Relaxed structures from a DFT study of Ti(OiPr)4 adsorbed on bare β-Si3N4(0001)

They can include metastable forms and reference structures, such as a clean host or a free molecule. Learned potentials proposed many of the starting structures, and made any amorphous part.

A slab (C12H46N60O4Si45Ti), relaxed in r2SCAN+rVV10 with the first 60 atoms held:
168
Lattice="13.1581 0 0 -6.5791 11.3953 0 0 0 31" pbc="T T F"
H 10.907 0.976 5
H 6.859 1.361 5
H 1.971 1.461 5
H 4.328 4.775 5
H 0.28 5.159 5
H 8.55 5.26 5
H -2.251 8.573 5
H 6.859 8.957 5
H 1.971 9.058 5
H 4.546 1.866 5.36
H -0.657 2.727 5.36
H 9.268 3.005 5.359
H -2.033 5.664 5.36
H 5.922 6.525 5.36
H 2.689 6.803 5.359
H 4.546 9.463 5.36
H -0.657 10.323 5.36
H -3.89 10.602 5.359
N 8.772 0 6.197
Si 10.487 0.212 6.197
Si 7.731 1.379 6.197
Si 1.52 2.207 6.197
N -0.203 2.392 6.197
N 4.609 2.426 6.197
N 8.752 2.779 6.197
N 2.193 3.798 6.197
Si 3.908 4.011 6.197
Si 1.152 5.177 6.197
Si 8.099 6.006 6.197
N -1.97 6.225 6.197
N 6.376 6.191 6.197
N 2.173 6.577 6.197
N -4.386 7.597 6.197
Si -2.672 7.809 6.197
Si 7.731 8.975 6.197
Si 1.52 9.804 6.197
N -0.203 9.989 6.197
N 4.609 10.023 6.197
N -4.406 10.375 6.197
N 4.386 0 7.649
N 10.985 1.02 7.649
N 1.97 1.372 7.649
N 6.782 1.406 7.649
Si 5.059 1.591 7.649
Si -1.152 2.42 7.649
Si 9.251 3.586 7.649
N -2.193 3.799 7.649
N 4.406 4.818 7.649
N 0.203 5.205 7.649
N 8.549 5.171 7.649
Si -1.52 5.389 7.649
Si 5.427 6.218 7.649
Si 2.672 7.384 7.649
N 4.386 7.597 7.649
N -2.173 8.617 7.649
N 1.97 8.969 7.649
N 6.782 9.003 7.649
Si 5.059 9.188 7.649
Si -1.152 10.017 7.649
Si -3.908 11.183 7.649
Si 10.495 0.189 9.059
Si 7.746 1.395 9.073
Si 1.49 2.21 9.066
N -0.23 2.37 9.111
N 4.648 2.41 9.116
N 8.732 2.818 9.116
N 2.188 3.797 9.121
Si 3.916 3.982 9.066
Si 1.152 5.201 9.088
Si 8.076 6.016 9.066
N -1.933 6.225 9.108
N 6.35 6.154 9.11
N 2.159 6.607 9.102
N -4.383 7.606 9.115
Si -2.649 7.797 9.117
Si 7.752 8.998 9.057
Si 1.503 9.791 9.102
N -0.226 9.954 9.133
N 4.643 10.017 9.103
N -4.411 10.415 9.11
N 2.194 11.39 9.117
N 10.907 1.058 10.511
N 2.03 1.431 10.53
N 4.321 4.825 10.53
N 8.599 5.242 10.532
N 6.793 8.914 10.505
N 6.81 1.304 10.553
Si 5.081 1.583 10.639
Si -1.176 2.434 10.623
Si 9.241 3.62 10.637
N -2.203 3.816 10.609
N 0.208 5.122 10.551
Si -1.537 5.42 10.641
Si 5.411 6.192 10.632
Si 2.681 7.371 10.615
N 4.394 7.588 10.597
N -2.262 8.637 10.593
N 2.049 9.012 10.554
Si 5.071 9.172 10.605
Si -1.167 9.977 10.633
Si -3.91 11.195 10.632
N -2.177 11.383 10.664
Si 10.459 0.012 11.747
Si 7.93 9.038 11.739
Si 7.965 1.472 11.782
Si 1.329 2.34 11.771
Si 3.84 3.776 11.764
Si 7.903 6.168 11.763
Si 1.293 5.247 11.855
N -0.253 2.35 12.035
N 4.627 2.407 12.036
N 8.733 2.852 12.046
N 6.323 6.141 12.044
N -1.915 6.277 12.025
N 2.197 6.563 11.996
Si -2.655 7.732 12.041
N -0.151 9.802 12.044
Si 1.549 9.801 11.981
N 4.646 10.021 12.001
N -4.48 10.428 12.011
N 8.798 0.028 12.206
N 2.177 3.773 12.245
N 8.73 7.595 12.223
H -0.252 5.415 12.992
H 6.223 0.662 13.285
H 3.735 8.437 13.413
O -2.271 8.694 13.432
O 1.769 9.017 13.452
Ti -0.267 8.918 13.829
H -2.956 11.151 13.825
C 0.071 5.047 14.008
H -0.3 4.024 14.064
H -4.214 8.901 14.057
H 6.929 2.016 14.245
H 1.133 5.075 14.244
C 3.008 8.642 14.195
C 6.337 1.097 14.287
H 2.47 6.59 14.391
C -3.245 9.122 14.485
H 3.569 10.723 14.48
H 5.325 1.374 14.581
H -1.744 5.958 14.608
O -0.257 7.336 14.686
C -3.149 10.61 14.749
C -0.69 6.016 14.903
H 1.457 11.388 14.936
C 2.77 7.413 15.03
C 3.468 9.802 15.05
O -0.173 10.184 15.081
H -4.118 10.946 15.127
C 6.985 0.093 15.219
H -3.216 7.227 15.531
H 3.717 7.156 15.509
H 4.452 9.554 15.452
H -2.388 10.836 15.492
C -3.07 8.289 15.734
H 2.021 7.587 15.804
H 2.787 9.964 15.889
H -2.091 8.441 16.189
C -0.519 5.654 16.369
H -3.829 8.604 16.454
H -0.896 4.647 16.556
C 6.89 0.502 16.676
H 0.536 5.69 16.65
H 7.374 1.469 16.825
H 5.844 0.591 16.979
H -1.069 6.354 16.998
H 0.796 11.159 17.316

A slab (C12H46N60O4Si45Ti), relaxed in r2SCAN+rVV10 with the first 60 atoms held:
168
Lattice="13.1581 0 0 -6.5791 11.3953 0 0 0 31" pbc="T T F"
H 10.907 0.976 5
H 6.859 1.361 5
H 1.971 1.461 5
H 4.328 4.775 5
H 0.28 5.159 5
H 8.55 5.26 5
H -2.251 8.573 5
H 6.859 8.957 5
H 1.971 9.058 5
H 4.546 1.866 5.36
H -0.657 2.727 5.36
H 9.268 3.005 5.359
H -2.033 5.664 5.36
H 5.922 6.525 5.36
H 2.689 6.803 5.359
H 4.546 9.463 5.36
H -0.657 10.323 5.36
H -3.89 10.602 5.359
N 8.772 0 6.197
Si 10.487 0.212 6.197
Si 7.731 1.379 6.197
Si 1.52 2.207 6.197
N -0.203 2.392 6.197
N 4.609 2.426 6.197
N 8.752 2.779 6.197
N 2.193 3.798 6.197
Si 3.908 4.011 6.197
Si 1.152 5.177 6.197
Si 8.099 6.006 6.197
N -1.97 6.225 6.197
N 6.376 6.191 6.197
N 2.173 6.577 6.197
N -4.386 7.597 6.197
Si -2.672 7.809 6.197
Si 7.731 8.975 6.197
Si 1.52 9.804 6.197
N -0.203 9.989 6.197
N 4.609 10.023 6.197
N -4.406 10.375 6.197
N 4.386 0 7.649
N 10.985 1.02 7.649
N 1.97 1.372 7.649
N 6.782 1.406 7.649
Si 5.059 1.591 7.649
Si -1.152 2.42 7.649
Si 9.251 3.586 7.649
N -2.193 3.799 7.649
N 4.406 4.818 7.649
N 0.203 5.205 7.649
N 8.549 5.171 7.649
Si -1.52 5.389 7.649
Si 5.427 6.218 7.649
Si 2.672 7.384 7.649
N 4.386 7.597 7.649
N -2.173 8.617 7.649
N 1.97 8.969 7.649
N 6.782 9.003 7.649
Si 5.059 9.188 7.649
Si -1.152 10.017 7.649
Si -3.908 11.183 7.649
Si 10.497 0.188 9.059
Si 7.749 1.393 9.068
Si 1.49 2.208 9.069
N -0.229 2.366 9.11
N 4.647 2.412 9.115
N 8.731 2.815 9.112
N 2.188 3.797 9.122
Si 3.915 3.983 9.066
Si 1.153 5.202 9.087
Si 8.074 6.017 9.062
N -1.931 6.223 9.105
N 6.348 6.159 9.11
N 2.159 6.611 9.106
N -4.384 7.607 9.11
Si -2.65 7.794 9.114
Si 7.752 9.003 9.062
Si 1.504 9.79 9.105
N -0.225 9.956 9.13
N 4.644 10.016 9.103
N -4.41 10.42 9.119
N 2.197 11.388 9.116
N 10.908 1.057 10.511
N 6.812 1.303 10.544
N 2.028 1.435 10.54
N 4.316 4.828 10.53
N 8.589 5.237 10.525
N 6.8 8.935 10.518
Si 5.086 1.587 10.636
Si -1.177 2.433 10.621
Si 9.238 3.621 10.63
N 10.95 3.807 10.588
N 0.21 5.12 10.553
Si -1.539 5.404 10.634
Si 5.408 6.194 10.631
Si 2.679 7.38 10.623
N 4.394 7.593 10.6
N -2.257 8.635 10.592
N 2.039 9.014 10.566
Si 5.075 9.179 10.611
Si -1.176 9.983 10.62
Si -3.908 11.2 10.649
N -2.177 11.39 10.655
Si 10.453 0.016 11.748
Si 7.97 1.473 11.767
Si 1.325 2.348 11.779
Si 3.85 3.778 11.769
Si 1.31 5.25 11.841
Si 7.896 6.171 11.751
Si -5.216 9.056 11.754
N -0.256 2.377 12.037
N 4.651 2.416 12.036
N 8.738 2.85 12.043
N 6.318 6.137 12.043
N -1.945 6.241 12.006
N 2.199 6.57 12.009
Si -2.651 7.703 12.017
N -0.167 9.807 12.031
Si 1.537 9.802 11.997
N 4.636 10.026 12.003
N -4.45 10.436 12.047
N 8.79 0.031 12.202
N 8.728 7.596 12.187
N 2.184 3.779 12.258
H -0.179 5.638 13.15
H 4.13 7.906 13.261
H 6.226 0.766 13.471
O -2.296 8.585 13.474
O 1.738 9.089 13.5
Ti -0.371 9.111 13.85
H 3.369 10.161 14.144
C 0.022 5.29 14.196
H -4.197 8.613 14.24
H 0.649 4.401 14.259
H -3.248 6.215 14.252
C 3.865 8.095 14.294
C 2.883 9.233 14.443
H 4.025 0.844 14.453
H -0.993 5.007 14.481
C 6.166 0.623 14.567
C -3.221 8.359 14.64
H 1.628 6.592 14.698
H 3.486 7.172 14.735
H 4.776 8.378 14.828
O -0.436 10.611 14.821
H 8.301 0.785 14.895
H 4.895 2.317 14.856
O -0.1 7.634 14.872
C 4.862 1.241 15.028
H 7.417 2.309 15.004
C 0.601 6.416 15.036
C -3.193 6.913 15.087
C 7.374 1.244 15.242
H -2.962 10.343 15.447
H -2.281 6.705 15.646
H 9.108 6.744 15.743
C -2.923 9.308 15.773
C 2.379 9.365 15.862
H 1.643 10.156 15.973
H 4.714 1.047 16.093
H 1.947 8.432 16.217
H -1.962 9.11 16.249
H 7.305 1.126 16.326
C 0.591 6.02 16.506
H -3.703 9.155 16.522
H 3.238 9.601 16.495
H 1.199 5.127 16.661
H -0.427 5.803 16.834
H 0.987 6.82 17.131

The free adsorbate (C12H28O4Ti), relaxed in r2SCAN+rVV10:
45
C12H28O4Ti
Ti 0.016 -0.045 -0.437
C 0.651 -3.992 0.171
C -0.342 -2.907 0.548
C -0.815 -3.033 1.987
O 0.263 -1.641 0.371
H 0.969 -3.878 -0.866
H 1.533 -3.93 0.813
H 0.204 -4.981 0.29
H -1.212 -2.971 -0.123
H 0.037 -2.963 2.666
H -1.515 -2.232 2.23
H -1.313 -3.991 2.147
C 3.474 0.59 -0.647
C 2.702 0.055 -1.843
C 2.976 -1.42 -2.085
O 1.315 0.265 -1.656
H 3.252 1.646 -0.487
H 3.198 0.036 0.255
H 4.55 0.483 -0.799
H 2.986 0.626 -2.738
H 2.389 -1.782 -2.93
H 4.034 -1.586 -2.299
H 2.703 -1.998 -1.199
C -0.323 3.038 2.346
C 0.538 2.505 1.214
C 0.561 3.44 0.016
O 0.052 1.233 0.836
H 0.056 3.998 2.699
H -1.35 3.177 2
H -0.332 2.337 3.18
H 1.565 2.37 1.581
H -0.455 3.609 -0.348
H 1.147 3.007 -0.796
H 0.996 4.404 0.286
C -3.108 1.784 -1.063
C -2.934 0.275 -1.045
C -3.398 -0.335 0.269
O -1.58 -0.056 -1.283
H -4.161 2.054 -0.959
H -2.732 2.2 -1.999
H -2.552 2.229 -0.235
H -3.512 -0.163 -1.87
H -4.456 -0.128 0.443
H -3.255 -1.417 0.26
H -2.823 0.087 1.097
